Calculated properties

When hexagonal ZnIn2S4 (P-3m1) is calculated with r2SCAN + spin-orbit coupling (remark: The undoped crystal's own electrons and holes change the coefficient by 10 μV/K or more up to 10¹⁹ per cm³ at 600 K and up to 10²⁰ at 900 K, and the second set's often at heavier doping and lower temperature too. Those values, of which some even have their sign reversed, hang on the gap, and on giving electrons and holes the same relaxation time. r2SCAN usually makes a gap too narrow. HSE06 gives these bands a gap of 1.00 eV), the relaxation-time-normalized electrical conductivity of the undoped crystal at 300 K is 0.00014 ×10¹⁸ per Ω m s, the relaxation-time-normalized electrical conductivity of the undoped crystal at 600 K is 0.048 ×10¹⁸ per Ω m s and the relaxation-time-normalized electrical conductivity of the undoped crystal at 900 K is 0.37 ×10¹⁸ per Ω m s.
When LaBiO$_{4}$ (P2$_{1}$/c) is calculated with r2SCAN + spin-orbit coupling (remark: The undoped crystal's own electrons and holes change the coefficient by 10 μV/K or more up to 10¹⁸ per cm³ at 900 K, and the second set's often at heavier doping and lower temperature too. Those values hang on the gap, and on giving electrons and holes the same relaxation time. r2SCAN usually makes a gap too narrow. HSE06 gives these bands a gap of 2.23 eV), the relaxation-time-normalized electrical conductivity of the undoped crystal at 900 K is 0.0022 ×10¹⁸ per Ω m s.
We ran r2SCAN + spin-orbit coupling on AgGaSnTe$_{4}$ (I$\bar{4}$) (remark: The undoped crystal's own electrons and holes change the coefficient by 10 μV/K or more up to 10¹⁹ per cm³ at 900 K, and the second set's often at heavier doping and lower temperature too. Those values hang on the gap, and on giving electrons and holes the same relaxation time. r2SCAN usually makes a gap too narrow. HSE06 gives these bands a gap of 0.96 eV) and found that its undoped electrical conductivity over relaxation time along the a axis at 300 K is 8.3e-06 ×10¹⁸ per Ω m s, its undoped electrical conductivity over relaxation time along the a axis at 600 K is 0.0070 ×10¹⁸ per Ω m s, its undoped electrical conductivity over relaxation time along the a axis at 900 K is 0.098 ×10¹⁸ per Ω m s, its conductivity-to-relaxation-time ratio (undoped, c direction, 300 K) is 6.9e-06 ×10¹⁸ per Ω m s, its conductivity-to-relaxation-time ratio (undoped, c direction, 600 K) is 0.0072 ×10¹⁸ per Ω m s and its conductivity-to-relaxation-time ratio (undoped, c direction, 900 K) is 0.10 ×10¹⁸ per Ω m s.
When CaMgSn (Pnma) is calculated with r2SCAN + spin-orbit coupling (remark: The undoped crystal's own electrons and holes change the coefficient by 10 μV/K or more up to 10²⁰ per cm³ at 300 K, up to 10²⁰ at 600 K and up to 10²⁰ at 900 K, and the second set's often at heavier doping and lower temperature too. Those values, of which some even have their sign reversed, hang on the overlap, and on giving electrons and holes the same relaxation time. r2SCAN can close a real gap. HSE06 gives these bands no gap), the relaxation-time-normalized electrical conductivity of the undoped crystal at 300 K is 6.6 ×10¹⁸ per Ω m s, the relaxation-time-normalized electrical conductivity of the undoped crystal at 600 K is 9.7 ×10¹⁸ per Ω m s and the relaxation-time-normalized electrical conductivity of the undoped crystal at 900 K is 14 ×10¹⁸ per Ω m s.
When SrSnSeS (Pmm2) is calculated with HSE06 + spin-orbit coupling, the conductivity-to-relaxation-time ratio (undoped, c direction, 300 K) is 0.00013 ×10¹⁸ per Ω m s, the conductivity-to-relaxation-time ratio (undoped, c direction, 600 K) is 0.030 ×10¹⁸ per Ω m s and the conductivity-to-relaxation-time ratio (undoped, c direction, 900 K) is 0.23 ×10¹⁸ per Ω m s.
When La$_{2}$ZrS$_{5}$ (Pnma) is calculated with HSE06 + spin-orbit coupling, the undoped electrical conductivity over relaxation time along the a axis at 900 K is 2.6e-05 ×10¹⁸ per Ω m s, the σ$_{b}$/τ (undoped, 900 K) is 4.4e-05 ×10¹⁸ per Ω m s and the conductivity-to-relaxation-time ratio (undoped, c direction, 900 K) is 4e-05 ×10¹⁸ per Ω m s.
We ran r2SCAN + spin-orbit coupling on SrSnP (P4/nmm) (remark: The undoped crystal's own electrons and holes change the coefficient by 10 μV/K or more up to 10²¹ per cm³ at 300 K, up to 10²¹ at 600 K and up to 10²¹ at 900 K, and the second set's often at heavier doping and lower temperature too. Those values, of which some even have their sign reversed, hang on the overlap, and on giving electrons and holes the same relaxation time. r2SCAN can close a real gap. HSE06 gives these bands no gap) and found that its undoped electrical conductivity over relaxation time along the a axis at 300 K is 470 ×10¹⁸ per Ω m s, its undoped electrical conductivity over relaxation time along the a axis at 600 K is 470 ×10¹⁸ per Ω m s, its undoped electrical conductivity over relaxation time along the a axis at 900 K is 470 ×10¹⁸ per Ω m s, its conductivity-to-relaxation-time ratio (undoped, c direction, 300 K) is 70 ×10¹⁸ per Ω m s, its conductivity-to-relaxation-time ratio (undoped, c direction, 600 K) is 69 ×10¹⁸ per Ω m s and its conductivity-to-relaxation-time ratio (undoped, c direction, 900 K) is 68 ×10¹⁸ per Ω m s.
We ran HSE06 + spin-orbit coupling on Hf$_{2}$Pd$_{2}$InBi (I$\bar{4}$2d) and found that its relaxation-time-normalized electrical conductivity of the undoped crystal at 300 K is 0.00042 ×10¹⁸ per Ω m s, its relaxation-time-normalized electrical conductivity of the undoped crystal at 600 K is 0.12 ×10¹⁸ per Ω m s and its relaxation-time-normalized electrical conductivity of the undoped crystal at 900 K is 0.97 ×10¹⁸ per Ω m s.
When Ag$_{2}$SnTeS$_{2}$ (Imm2) is calculated with HSE06 + spin-orbit coupling, the undoped electrical conductivity over relaxation time along the a axis at 600 K is 0.00056 ×10¹⁸ per Ω m s, the undoped electrical conductivity over relaxation time along the a axis at 900 K is 0.023 ×10¹⁸ per Ω m s, the σ$_{b}$/τ (undoped, 600 K) is 0.00021 ×10¹⁸ per Ω m s, the σ$_{b}$/τ (undoped, 900 K) is 0.0082 ×10¹⁸ per Ω m s, the conductivity-to-relaxation-time ratio (undoped, c direction, 600 K) is 0.00039 ×10¹⁸ per Ω m s and the conductivity-to-relaxation-time ratio (undoped, c direction, 900 K) is 0.015 ×10¹⁸ per Ω m s.
When Ca$_{3}$Al$_{2}$Si$_{2}$ (Immm) is calculated with r2SCAN + spin-orbit coupling (remark: The undoped crystal's own electrons and holes change the coefficient by 10 μV/K or more up to 10²¹ per cm³ at 300 K, up to 10²¹ at 600 K and up to 10²¹ at 900 K, and the second set's often at heavier doping and lower temperature too. Those values, of which some even have their sign reversed, hang on the overlap, and on giving electrons and holes the same relaxation time. r2SCAN can close a real gap. HSE06 gives these bands no gap), the relaxation-time-normalized electrical conductivity of the undoped crystal at 300 K is 140 ×10¹⁸ per Ω m s, the relaxation-time-normalized electrical conductivity of the undoped crystal at 600 K is 140 ×10¹⁸ per Ω m s and the relaxation-time-normalized electrical conductivity of the undoped crystal at 900 K is 140 ×10¹⁸ per Ω m s.
When cubic mercury(II) fluoride is calculated with r2SCAN + spin-orbit coupling (remark: The undoped crystal's own electrons and holes change the coefficient by 10 μV/K or more up to 10¹⁸ per cm³ at 900 K, and the second set's often at heavier doping and lower temperature too. Those values hang on the gap, and on giving electrons and holes the same relaxation time. r2SCAN usually makes a gap too narrow. HSE06 gives these bands a gap of 2.48 eV), the relaxation-time-normalized electrical conductivity of the undoped crystal at 600 K is 0.00021 ×10¹⁸ per Ω m s and the relaxation-time-normalized electrical conductivity of the undoped crystal at 900 K is 0.014 ×10¹⁸ per Ω m s.
We ran r2SCAN + spin-orbit coupling on Cu$_{2}$HgGeSe$_{3}$S (Cm) (remark: The undoped crystal's own electrons and holes change the coefficient by 10 μV/K or more up to 10¹⁹ per cm³ at 300 K, up to 10²⁰ at 600 K and up to 10²⁰ at 900 K, and the second set's often at heavier doping and lower temperature too. Those values, of which some even have their sign reversed, hang on the gap, and on giving electrons and holes the same relaxation time. r2SCAN usually makes a gap too narrow. HSE06 gives these bands a gap of 0.58 eV) and found that its relaxation-time-normalized electrical conductivity of the undoped crystal at 300 K is 0.42 ×10¹⁸ per Ω m s, its relaxation-time-normalized electrical conductivity of the undoped crystal at 600 K is 1.5 ×10¹⁸ per Ω m s and its relaxation-time-normalized electrical conductivity of the undoped crystal at 900 K is 3.3 ×10¹⁸ per Ω m s.